crystal & space group & case & theory & remark & total spin magnetic moment of the cell [μB] & largest atomic spin magnetic moment [μB] \\
\hline
melilite-type Ba2ZnGe2O7 & - & Sb_Ge, 1 in 4 & DFT-PBEsol & - & 0.999 & 0.196 \\
Mo2SSe3 & P3m1 & neutral Mo vacancy (next to 3 S and 3 Se), 24-atom cell & DFT (LDA) & - & 0.000 & 0.000 \\
GaAl3N4 & P-42m & Pb substituting for Ga, under -3% of biaxial strain in the (001) plane, 1 in 4 & DFT (LDA) & - & 0.969 & 0.331 \\
Mg2SnSiAs4 & C2 & neutral Sn vacancy, under -3% of biaxial strain in the (110) plane, 32-atom cell & DFT-PBEsol & doubtful: the moment doesn't fit the electron count, so bands are partly filled on this k-mesh & 1.462 & 0.153 \\
orthorhombic Zr2TiGeO8 & #47 & N_O (next to 2 Ge and 1 Zr), 1 in 24 & DFT-PBE & - & 1 & 0.585 \\
MnSb2F12 & - & Sn_Sb in a sheet, 16.7% Sn & DFT-r2SCAN & - & 14 & 4.204 \\
MgSb2O6 & P42/mnm & neutral Sb vacancy, 36-atom cell & revTPSS & - & 5 & 0.636 \\
Al2TeSe & P3m1 & Sb substituting for Te (site 1 of 2), 1 in 8 & rev-vdW-DF2 & doubtful & 0.293 & 0.018 \\